Computed values

H-terminated Si(110), reaction SiHCl(g) + H* → SiH2Cl* (insertion in a surface bond) at a surface Si atom, 1.25 nm² surface cell
functional: RPBE//r2SCAN+rVV10
remark: not checked against measurements
energy of adsorption before reaction, with negative values for bound states: -0.19 eV
E_rxn (product vs. separated reactants): -1.70 eV

hydroxylated monoclinic HfO2(001) with 7.6×10¹⁴ cm⁻² bridging OH groups, reaction O-H* + Hf(NEtMe)4 → O-Hf(NEtMe)3* + HNEtMe (first ligand exchange), 1.06 nm² surface cell
functional: rev-vdW-DF2//r2SCAN+rVV10
remark: not checked against measurements; crowded by its periodic images
energy of adsorption before reaction, with negative values for bound states: -1.78 eV